Computed values

When substitutional Ge on the Pb site in orthorhombic perovskite PbZrO3 [Pbam] (on the 4g site with 4 O neighbours at a mean 2.50 Å) is calculated with DFT-HSE06, the nearest-neighbor Ge-O distance (charge state +2) is 1.78 Å, the Ge displacement from the ideal lattice site, charge state +2 is 0.66 Å, the nearest-neighbor Ge-O distance (charge state 0) is 1.96 Å, the Ge displacement from the ideal lattice site, charge state 0 is 0.45 Å, the nearest-neighbor Ge-O distance (charge state -2) is 2.03 Å and the Ge displacement from the ideal lattice site, charge state -2 is 0.35 Å.